Computed values

formula; symmetry; system; method; result
AlN; F-43m; (110) surface, 4.6 Å film; DFT (r2SCAN); "⟨dNN⟩ 1.816 angstrom; z_max − z_min of the slab's atomic positions 3.074 angstrom; minimum distance between any two atoms 1.783 angstrom"
NiAs; -; (10-10) surface slab, thickness ~9 Å, Sb replacing the outermost As atoms; DFT (PBEsol); "⟨dNN⟩ 2.378 angstrom; thickness between the outermost atoms 8.580 angstrom; substituent–host nearest-neighbor distance in the film 2.554 angstrom"
(010) ordered Hf₀.₅Zr₀.₅Si surface; Pmc2₁; 15.7 Å thick film; DFT (PBEsol); "⟨dNN⟩ 2.560 angstrom; z_max − z_min of the slab's atomic positions 14.68 angstrom; minimum distance between any two atoms 2.407 angstrom"
(110) CuAu-type MgIn surface; -; 11.6 Å thick film; DFT (PBE); "⟨dNN⟩ 3.174 angstrom; z_max − z_min of the slab's atomic positions 9.521 angstrom; minimum distance between any two atoms 3.166 angstrom"